Computed values

the gas-phase ion-pair formation e⁻ + HfCl4(SMe2) → HfCl3(SMe2)⁺ + Cl⁻ + e⁻
functional: B2GP-PLYP-D3(BJ)//ωB97X-D3(BJ)
remark: not checked against measurements
thermochemical threshold at 0 K: 7.36 eV

the gas-phase dissociative ionization e⁻ + EtNH2 → NH2CH2CH2 + H⁺ + 2 e⁻, parent molecule: ethylamine
functional: PBE0-D3(BJ)//ωB97X-D3(BJ)
thermochemical threshold at 0 K: 17.79 eV